First-principles data

Task: estimate the r2SCAN result for PdAu2Ga4 (space group #12).
Answer: gallium 4p occupation number per atom 2.0 and E_F-referenced center of mass of the occupied Ga 4p partial DOS -3.76 eV

Q: What does r2SCAN+rVV10 give for C20H17O2P (space group #9)?
A: The carbon 2p occupation number per atom is 2.9, the C 2p-band center vs. VBM (occupied states) is -4.06 eV, the hydrogen 1s occupation number per atom is 0.7, the H 1s-band center vs. VBM (occupied states) is -5.12 eV, the phosphorus 3p occupation number per atom is 1.8 and the P 3p-band center vs. VBM (occupied states) is -4.83 eV.